compound & symmetry & case & method & remark & result \\
\hline
YPdZnGe2 & I-4m2 & Cu substituting for Pd, 1 in 5 & HSE06 & - & energy of substitution 1.31 eV \\
FeIr2Rh & I4/mmm & - & LDA & doubtful: it includes the strain energy of another functional's geometry & formation enthalpy 0.00 eV/atom \\
Nb4InC2P & P-6m2 & (11-20) face, 8.0 Å thin film & SevenNet-0 (machine-learned potential) & - & surface energy per unit area 1.93 J/m^2 \\
Zn4Cd6SeSTe8 & P1 & - & PET-MAD-S 1.6 (machine-learned potential) & - & atomic volume 30.7 Å^3/atom \\
YbFe4Ge2 & P42/mnm & (100) face, 7.1 Å thin film & PBEsol+SOC & - & surface energy per unit area 1.91 J/m^2 \\
Al2TaNbO8 & Cm & - & r2SCAN & - & unit-cell parameter a 12.13 Å; b-axis length 3.772 Å; cell length c 6.468 Å \\
Y3RhIn2Al3 & P-62m & (10-10) face, 12.3 Å thin film & r2SCAN & - & density of states within about 0.2 eV of the Fermi energy 0.718 states/eV per atom \\
PbPo & Fm-3m & (001) surface, 6.6 Å film & LAK & - & calculated bandgap energy 1.06 eV \\